DFT results

| compound | case | functional | remark | log10 of the equilibrium fractional coverage by the intact molecule, ignoring reactions (250 °C) |
|---|---|---|---|---|
| a-SiO2 (4.1 OH/nm²) | (1,3-cyclohexadiene)(p-cymene)ruthenium adsorbed on a full inhibitor layer of (dimethylamino)trimethylsilane (bound by SiMe3(NMe2) + H* → SiC3H9* + C2H7N; 2.8 per nm²), in-plane cell area 1.45 nm², pressure of the gas 10 Pa | transition-state theory on r2SCAN+rVV10 | not checked against measurements; one patch of a glass that a learned potential made; the slab has a lower form; with estimated vibrations | -9.3 |